formula & system & method & remark & result \\
\hline
gaseous BCl(PH3) & name: chloro(phosphine)boron & PBE0-D3(BJ)//ωB97X-D3(BJ) & not checked against measurements & anion vertical detachment energy (the anion is rearranged) 0.89 eV \\
gaseous GaMe3(OMe2) & name: (dimethyl ether)trimethylgallium & ωB97M-V//ωB97X-D3(BJ) & not checked against measurements; the ion is at best metastable & anion vertical detachment energy (the anion is in loosely held pieces) 0.70 eV \\
gaseous WOI & name: iodooxotungsten & B2GP-PLYP-D3(BJ)//ωB97X-D3(BJ) & not checked against measurements; a ground state's spin is unsure; probably a little low, as the bonds to iodine come out too short & anion vertical detachment energy 1.93 eV \\
gaseous BCl2(OiPr) & name: dichloro(isopropoxy)borane & B2GP-PLYP-D3(BJ)//ωB97X-D3(BJ) & not checked against measurements; the ion is at best metastable & anion vertical detachment energy 1.20 eV \\
gaseous RhCp(CO)(PMe3) & name: carbonyl(cyclopentadienyl)(trimethylphosphine)rhodium & B2GP-PLYP-D3(BJ)//ωB97X-D3(BJ) & not checked against measurements; the ion is at best metastable & anion vertical detachment energy 0.77 eV \\
gaseous MoCl2(CO) & name: carbonyldichloromolybdenum & PBE0-D3(BJ)//ωB97X-D3(BJ) & not checked against measurements & anion vertical detachment energy 2.74 eV \\
gaseous Sb(NH2) & name: amidoantimony & B2GP-PLYP-D3(BJ)//ωB97X-D3(BJ) & not checked against measurements & anion vertical detachment energy 0.91 eV \\
gaseous MnI3 & name: manganese triiodide & r2SCAN-D4//ωB97X-D3(BJ) & not checked against measurements; includes a large, rough spin-orbit shift; probably a little low, as the bonds to iodine come out too short & anion vertical detachment energy 4.09 eV \\
gaseous MnI(CO) & name: carbonyliodomanganese & ωB97M-V//ωB97X-D3(BJ) & not checked against measurements; spin-contaminated; probably a little low, as the bonds to iodine come out too short & anion vertical detachment energy 1.56 eV \\
gaseous ZnHI & name: hydridoiodozinc & CCSD(T)//ωB97X-D3(BJ) & not checked against measurements; probably a little low, as the bonds to iodine come out too short & anion vertical detachment energy 1.47 eV \\
gaseous TaO(NH2)3 & name: triamidooxotantalum & PBE0-D3(BJ)//ωB97X-D3(BJ) & not checked against measurements; the ion is at best metastable & anion vertical detachment energy 0.78 eV \\
gaseous Ti(NEt2) & name: (diethylamido)titanium & CCSD(T)//ωB97X-D3(BJ) & not checked against measurements & anion vertical detachment energy 0.91 eV \\
gaseous Fe(PF3) & name: (trifluorophosphine)iron & B2GP-PLYP-D3(BJ)//ωB97X-D3(BJ) & not checked against measurements; spin-contaminated & anion vertical detachment energy 1.07 eV \\
gaseous C2F3Cl & name: chlorotrifluoroethylene & PBE0-D3(BJ)//ωB97X-D3(BJ) & not checked against measurements & anion vertical detachment energy 3.11 eV \\
gaseous Zn(OH)(iPr-amd) & name: (N,N'-diisopropylacetamidinato)(hydroxo)zinc & r2SCAN-D4//ωB97X-D3(BJ) & not checked against measurements; the ion is at best metastable & anion vertical detachment energy 0.99 eV \\
gaseous CrO2F & name: fluorodioxochromium & B2GP-PLYP-D3(BJ)//ωB97X-D3(BJ) & not checked against measurements & anion vertical detachment energy 2.60 eV \\
gaseous n-C3F7OCH3 & name: heptafluoropropyl methyl ether & ωB97M-V//ωB97X-D3(BJ) & not checked against measurements; spin-contaminated & anion vertical detachment energy (the anion is in loosely held pieces) 5.36 eV \\
gaseous RuMeCl & name: chloro(methyl)ruthenium & PBE0-D3(BJ)//ωB97X-D3(BJ) & not checked against measurements & anion vertical detachment energy 1.98 eV \\
gaseous RhHCl2 & name: dichlorohydridorhodium & B2GP-PLYP-D3(BJ)//ωB97X-D3(BJ) & not checked against measurements & anion vertical detachment energy 3.74 eV \\
gaseous CoH(CO)4 & name: tetracarbonylhydridocobalt & PBE0-D3(BJ)//ωB97X-D3(BJ) & not checked against measurements & anion vertical detachment energy (the anion is rearranged) 2.43 eV \\
gaseous MnMe(CO)3 & name: tricarbonyl(methyl)manganese & r2SCAN-D4//ωB97X-D3(BJ) & not checked against measurements; the double hybrid and the other functionals disagree & anion vertical detachment energy 2.21 eV \\
gaseous Zr(OMe)2 & name: dimethoxozirconium & B2GP-PLYP-D3(BJ)//ωB97X-D3(BJ) & not checked against measurements & anion vertical detachment energy 0.67 eV \\
gaseous LuI & name: lutetium monoiodide & CCSD(T)//ωB97X-D3(BJ) & not checked against measurements; includes a large, rough spin-orbit shift; more diffuse functions might bind the anion more; probably a little low, as the bonds to iodine come out too short & anion vertical detachment energy 0.45 eV \\
gaseous Ti(OtBu) & name: (tert-butoxo)titanium & r2SCAN-D4//ωB97X-D3(BJ) & not checked against measurements & anion vertical detachment energy 0.64 eV \\
gaseous RhF & name: rhodium monofluoride & ωB97M-V//ωB97X-D3(BJ) & not checked against measurements; a ground state's spin is unsure; not a one-electron transition, so may not be a spectrum's first strong band & anion vertical detachment energy 1.22 eV \\
gaseous tBu & name: tert-butyl radical & r2SCAN-D4//ωB97X-D3(BJ) & not checked against measurements; the ion is at best metastable & anion vertical detachment energy 0.24 eV \\
gaseous Ir(Me-amd)(C2H4)2 & name: (N,N'-dimethylacetamidinato)bis(ethylene)iridium & ωB97M-V//ωB97X-D3(BJ) & not checked against measurements; spin-contaminated & anion vertical detachment energy 1.93 eV \\
gaseous OsO & name: osmium monoxide & B2GP-PLYP-D3(BJ)//ωB97X-D3(BJ) & not checked against measurements & anion vertical detachment energy 2.07 eV \\
gaseous Os(OH)2 & name: dihydroxoosmium & ωB97M-V//ωB97X-D3(BJ) & not checked against measurements & anion vertical detachment energy 2.16 eV \\
gaseous W(CO)(N2) & name: carbonyl(dinitrogen)tungsten & B2GP-PLYP-D3(BJ)//ωB97X-D3(BJ) & not checked against measurements & anion vertical detachment energy 1.59 eV \\
gaseous CHF2Cl & name: chlorodifluoromethane & CCSD(T)//ωB97X-D3(BJ) & not checked against measurements; not a one-electron transition, so may not be a spectrum's first strong band & anion vertical detachment energy (the anion is in loosely held pieces) 4.13 eV \\
gaseous SiCl2(NMe2)2 & name: dichlorobis(dimethylamino)silane & B2GP-PLYP-D3(BJ)//ωB97X-D3(BJ) & not checked against measurements; the ion is at best metastable & anion vertical detachment energy 1.92 eV \\